orthorhombic AuGaAlSb3 (gold gallium aluminum antimonide) in Imm2
functional: SevenNet-0 (machine-learned potential)
bulk elastic modulus: 48 GPa

AuIn2 in Fm-3m
functional: DFT (LDA)
elastic modulus C44: 24.62 GPa

TaW6 in I4/mmm, -1.5% biaxial strain in the (001) plane
functional: DFT-PBE
remark: doubtful
density of states within about 0.2 eV of the Fermi energy: 0.348 states/eV per atom

monoclinic NbW2MoSi8 (niobium tungsten molybdenum silicide) in P2/m
functional: DFT-PBE
cell volume per atom: 14 A^3/atom